DFT results

| Crystal | Space group | Theory | E_surf [J m⁻²] |
|---|---|---|---|
| Ca₃Cu₂Zn₃(001) | Cmcm | DFT-r2SCAN | 0.75 |